Computed values

r²SCAN+rVV10 gives TlCuZrTe2Se [Cmcm] an electric field gradient V_zz at Tl of -4.89 ×10²¹ V/m², an electric field gradient asymmetry η at the thallium nucleus of 0.16, an electric field gradient V_zz at Cu of 1.97 ×10²¹ V/m², an electric field gradient asymmetry η at the copper nucleus of 0.63, an abs(C_Q) for Cu of 10.5 MHz and a highest nuclear quadrupole resonance frequency of copper of 5.58 MHz.

r2SCAN predicts that the barium holmium zinc oxide BaHo2ZnO5 [Pnma] has a m_e*[010] of 0.69 mₑ, an electron effective mass along the c axis of 0.91 mₑ and an electron effective mass m_e* along the a direction of 1.6 mₑ.

r²SCAN+rVV10 gives C18H18O4 [P-1] a m_e* of 15.00 mₑ.

r2SCAN gives intermetallic Ti2Ni2Zn3 [R-3m] an E_f of -0.3 eV per atom.

r2SCAN predicts that Rb4B9S9 [P-1] has a shear modulus of 6.5 GPa, a modulus of elasticity of 17.1 GPa, a Poisson's coefficient ν of 0.31, a mass per unit volume of 2.43 g/cm³, a bulk modulus of elasticity of 14.3 GPa and a universal anisotropy index (5G_V/G_R + K_V/K_R − 6) of 1.3.

r2SCAN gives the chromium manganese gallium carbide CrMnGaC [P-3m1] an electric field gradient V_zz at Cr of -0.38 ×10²¹ V/m², an electric field gradient asymmetry η at the chromium nucleus of 0.06, an abs(C_Q) for Cr of 1.37 MHz, a highest nuclear quadrupole resonance frequency of chromium of 0.685 MHz, an electric field gradient V_zz at Mn of -1.60 ×10²¹ V/m² and an electric field gradient asymmetry η at the manganese nucleus of 0.37.

r2SCAN gives intermetallic YScRh [P2_1/m] a worst-axis ρ_0λ of 22.0 ×10⁻¹⁶ Ω m².

r²SCAN with spin–orbit coupling gives the radium palladium fluoride RaPdF6 [R-3m] a spin splitting of the valence band of 0.00 meV, a valence-band linear Rashba/Dresselhaus spin-splitting coefficient of 0.00 eV Å, a conduction band spin-splitting energy of 0.00 meV and a spin-splitting coefficient α for conduction electrons of 0.00 eV Å.